Compound; System; Theory; Density of states within about 0.2 eV of the Fermi level [states/eV per atom]
Nb2Mo3; thin (100)-oriented layer, about 13 Å thick ({211} on the underlying cubic axes), with Re for the outermost Mo; PBE; 0.732